With HSE06 on r2SCAN geometries, we obtain for an O atom (bonded to 1 In, 1 Ga and 1 Zn; 2.97 Å from the defect) at an O vacancy (charge +2; the missing O was bonded to 2 Ga and 1 Zn; nearest metals Zn at 1.9 Å, Ga at 2.1 Å, Ga at 2.7 Å, In at 3.6 Å and Ga at 3.8 Å) in InGaZnO$_4$ in the amorphous state (remark: such values missed their lab check; a learned potential made the glass; includes a lasting rearrangement of the glass) a NQCC C_Q for ¹⁷O of 4.94 MHz.